Formula & Space group & Case & Functional & Remark & Result \\
\hline
orthorhombic CsBiMgSe$_3$ & Cmcm & - & r2SCAN+rVV10 & - & net magnetization 0.0 μB per atom \\
Mg8Hg8Zn16SeS31 & Cm & (100) surface & r²SCAN & - & E$_{surf}$ 0.5 J m-2 \\
tetragonal CsRb$_2$SiF$_7$ & P4/mbm & - & r²SCAN & - & E$_{form}$ -3.3 eV atom⁻¹ \\
tetragonal Ga$_2$BiP & I$\bar{4}$2d & interstitial magnesium atom ($\mathrm{Mg_{i}}$) & r²SCAN & with one Ga atom pushed out of its site & binding energy of a single interstitial Mg atom -1.31 eV; single-Mg insertion potential -0.65 V; relaxation volume of one Mg interstitial 26.5 Å^3 \\
tetragonal VIr$_2$(116) surface & I4$_1$/amd & - & r²SCAN & - & E$_{surf}$ 2.6 J m-2 \\
Ca3NiPd & P21/m & (101) surface, no spin & r²SCAN & - & E$_{surf}$ 0.6 J m-2 \\
Magnéli phase V5O9 & P-1 & - & HSE06 & the magnetic order is undecided & largest atom-resolved magnetic moment 1.52 μ_B; J$_s$ 0.58 T; energetic preference for ferromagnetism over the lowest-lying alternative ordering 0.0 meV per magnetic atom \\
Fe5Co6Si & Immm & - & r²SCAN & - & volume per atom 11 Å3/atom \\
monoclinic NbS$_3$ & P2$_1$/m & - & r2SCAN+D4 & - & bulk modulus 35 GPa \\
orthorhombic Gd$_2$Os(010) surface & Pnma & - & r2SCAN+rVV10 & - & E$_{surf}$ 1.2 J m-2 \\
cubic Tm$_3$Pd$_8$Sb$_4$ & Fm$\bar{3}$m & - & PBEsol & - & bulk modulus 137 GPa \\
MoPt2-type WPt$_2$ & - & - & r²SCAN & - & volume per atom 15 Å3/atom \\
A15 Nb$_3$Sn(211) surface & Pm$\bar{3}$n & - & r2SCAN+rVV10 & - & work function φ 4.0 eV \\
orthorhombic CuMnHfSe$_4$ & Imma & - & r²SCAN & - & net magnetization 0.6 μB per atom \\
hexagonal ordered Cd$_{0.8}$Zn$_{0.2}$S & P6$_3$mc & - & r²SCAN & no self-trapped carrier was found & energy gain upon hole self-trapping 0.00 eV \\
cubic HoThCo$_4$ & F$\bar{4}$3m & - & r²SCAN & - & volume per atom 16 Å3/atom \\